Computed values

With r2SCAN+rVV10, we obtain for tetragonal Ga2AlN3 in I-4m2 a bulk elastic modulus of 204 GPa.